Simulation summary

- tetradymite-type Bi2TeSe2: AMSET without the carriers' screening of phonons (r2SCAN's bands fitted to HSE06's, with spin-orbit coupling) mobility with 10¹⁹ electrons per cm³ at 900 K by AMSET 67 cm²/(V s)